First-principles data

Task: estimate the r²SCAN on HSE06 geometries result for Al on Si's site next to interstitial Fe in diamond cubic Si (Fd-3m) (charge 0, spin 3/2, about Cs symmetry, nucleus: Si with 4 Si at 2.36 to 2.42 Å and 1 Fe at 2.72 Å, 2.72 Å from the atom with the most spin, mean of 2 alike).
Answer: net spin on the atom (in its Voronoi cell) 0.014 electrons